{"formula": "(001)-oriented monoclinic HfO2 on amorphous SiO2", "case": "Hf atom (bonded to 6 O at 2.04 to 2.30 Å and 1 H at 2.07 Å; bonded to the added H; 1.4 Å into the monoclinic HfO2 from the interface) at an O vacancy with added 2 H (charge +2; 0.9 Å into the monoclinic HfO2 from the interface) in a stack", "xc": "r²SCAN ΔSCF on HSE06 geometries", "remark": "atoms' shifts narrowly missed their lab check; one small model of the interface; the frozen core made Hf's shifts 21% too large in test molecules", "ΔEB(Hf 4f) relative to the average inside defect-free monoclinic HfO2 [eV]": 1.44}
{"formula": "monoclinic HfO2", "sg": "P21/c", "case": "Zr on Hf's site next to interstitial H, charge -1, atom: Hf with 1 H at 2.00 Å and 7 O at 2.05 to 2.30 Å, 2.0 Å from the defect", "xc": "r²SCAN ΔSCF", "remark": "such values missed their lab check, which had only other elements; the frozen core may make Hf's shifts 10 to 20% too large", "Hf 4f core-level shift relative to the perfect crystal [eV]": -0.52, "initial-state component of the hafnium 4f XPS chemical shift, referenced to the defect-free host [eV]": -0.36, "core-hole screening component of the hafnium 4f XPS chemical shift vs. the defect-free crystal [eV]": -0.16}
{"formula": "amorphous HfO2 between TiN(001) electrodes with 5.2 more O per nm²", "case": "Hf atom (bonded to 6 O at 2.06 to 2.33 Å and 1 N at 2.44 Å; 3.4 Å from the defect's centre; 3.4 Å into the amorphous HfO2 from the electrode's outer plane) at C on O's site (in the electrode's outer plane) in a stack", "xc": "LAK ΔSCF on r²SCAN geometries", "remark": "atoms' shifts narrowly missed their lab check; one small model of the interface; the stack has a lower, rebuilt form; includes a wider rearrangement of the stack; atoms move off their sites; the frozen core made Hf's shifts 21% too large in test molecules", "defect-induced shift in the Hf 4f binding energy of the same atom [eV]": -0.10}
{"formula": "a-HfO2/a-Al2O3 stack", "case": "Hf atom (bonded to 6 O at 1.99 to 2.63 Å; 2.1 Å from the defect's centre; 2.8 Å into the amorphous HfO2 from the interface) at an O vacancy (charge 0; 1.7 Å into the amorphous HfO2 from the interface) in a stack", "xc": "PBEsol ΔSCF on HSE06 geometries", "remark": "atoms' shifts narrowly missed their lab check; one small model of the interface; the frozen core made Hf's shifts 21% too large in test molecules", "Hf 4f chemical shift from the average binding energy in the bulk-like region of the amorphous HfO2 in the absence of the defect [eV]": 0.07, "Hf 4f core-level shift in the initial-state approximation, relative to the average for atoms inside the amorphous HfO2 in the absence of the defect [eV]": 0.43, "Hf 4f binding energy shift arising from final-state effects, relative to the average line inside the amorphous HfO2 in the absence of the defect [eV]": -0.36}
{"formula": "HfZrO4", "sg": "Pc", "case": "interstitial N, polar orthorhombic phase, Hf and Zr in alternate (001) planes, charge +1, atom: Hf with 6 O at 2.06 to 2.24 Å and 1 N at 2.17 Å, 2.2 Å from the defect", "xc": "r²SCAN ΔSCF", "remark": "such values missed their lab check, which had only other elements; the frozen core may make Hf's shifts 10 to 20% too large", "Hf 4f core-level shift relative to the perfect crystal [eV]": -0.12, "initial-state component of the hafnium 4f XPS chemical shift, referenced to the defect-free host [eV]": -0.08, "core-hole screening component of the hafnium 4f XPS chemical shift vs. the defect-free crystal [eV]": -0.04}